Calculated properties

At the HSE06 level, Ho7PtI12 (space group R-3) (remark: 4f moments left out) shows a sizes of the largest moments within atomic spheres (Ho) of 0.27 μB. At the r2SCAN level, β-Al₃Dy shows an interband ε2 (3 eV) of 22 and an interband ε2 (5 eV) of 7.8.